First-principles data

Within LAK on r2SCAN geometries, a Zn atom (bonded to 3 O; 2.83 Å from the defect) at an O vacancy (charge +2; the missing O was bonded to 1 In and 2 Zn; nearest metals In at 2.3 Å, Zn at 2.5 Å, Zn at 2.8 Å, Ga at 3.2 Å and Ga at 3.4 Å) in amorphous InGaZnO4 of low density (4.75 g/cm³) (remark: such values missed their lab check; a learned potential made the glass; the sign means little, as η is near 1) is found to have a nuclear quadrupole coupling constant C_Q of ⁶⁷Zn of 45.4 MHz.